r²SCAN on HSE06 geometries gives Hf on Al's site next to La on Al's site in alpha-Al2O3 [R-3c] (charge +2, spin 1/2, about C1 symmetry, nucleus: Al with 6 O at 1.77 to 2.23 Å, 2.23 Å from the atom with the most spin) (remark: the isotropic part lacks core polarization) an isotropic ²⁷Al hyperfine coupling a of -15.4 MHz and an axial ²⁷Al hyperfine coupling b (A∥ = a + 2b) of 0.35 MHz.
PBEsol on HSE06 geometries gives a palladium dopant on an aluminum site in AlN (charge 0, spin 3/2, about C3v symmetry, nucleus: Al with 4 N at 1.86 to 1.90 Å, 3.14 Å from the atom with the most spin, mean of 6 alike) (remark: the isotropic part lacks core polarization) an isotropic ²⁷Al hyperfine coupling a of 0.60 MHz and an axial ²⁷Al hyperfine coupling b (A∥ = a + 2b) of 0.49 MHz.
DD-PBE0 on HSE06 geometries predicts that a calcium dopant on a gallium site adjacent to an aluminum dopant on a gallium site in beta-Ga₂O₃ [#12] (charge +1, spin 1, on the Ga site with 6 O at a mean 2.00 Å and the Ga site with 6 O at a mean 2.00 Å, about C1 symmetry, nucleus: Al with 6 O at 1.88 to 1.96 Å, part of the defect, 5.24 Å from the atom with the most spin) (remark: the isotropic part lacks core polarization) has an isotropic ²⁷Al hyperfine coupling a of -8.32 MHz and an axial ²⁷Al hyperfine coupling b (A∥ = a + 2b) of 0.64 MHz.
HSE predicts that a silicon dopant on a hafnium site adjacent to an aluminum dopant on a hafnium site in monoclinic HfO₂ [#14] (charge 0, spin 1/2, about C1 symmetry, nucleus: Al with 6 O at 1.86 to 2.01 Å, part of the defect, 4.95 Å from the atom with the most spin) (remark: a lower, rearranged state exists; the isotropic part lacks core polarization) has an isotropic ²⁷Al hyperfine coupling a of 0.10 MHz and an axial ²⁷Al hyperfine coupling b (A∥ = a + 2b) of 0.31 MHz.
HSE gives Al on Y's site next to Al on Y's site in cubic Y2O3 [Ia-3] (charge -1, spin 1/2, on the Y site with 6 O at a mean 2.28 Å and the Y site with 6 O at a mean 2.28 Å, about C1 symmetry, nucleus: Al with 4 O at 1.81 to 1.89 Å, part of the defect, 6.27 Å from the atom with the most spin) (remark: the isotropic part lacks core polarization) an isotropic ²⁷Al hyperfine coupling a of 0.39 MHz and an axial ²⁷Al hyperfine coupling b (A∥ = a + 2b) of 0.05 MHz.